Computed values

We ran HSE06-D3(BJ)//r²SCAN+rVV10 with a ωB97M-V cluster correction on the etch step (*O)SiF3 + HCl(g) + NH3(g) → *OH + NH3(g) + SiClF3(g) (HCl breaking the last Si-O back bond, with NH3 as the proton's relay; once the site has reacted with 2 HF) on a-SiO2 (4.1 OH/nm²) (Si center with bond distances of 1.56, 1.57 and 1.57 Å to F and 1.60 Å to O before reaction, 1.60 Å bond cleaved, 1.45 nm² simulation cell) (remark: not checked against measurements; a proton is already shared or passed in the adsorbed state; one patch of a glass that a learned potential made; one site of one small amorphous model; the surface is metastable, as it has a lower form) and found that its combined adsorption energy E_ads of both molecules in the pre-reaction complex (negative if favourable) is -1.63 eV.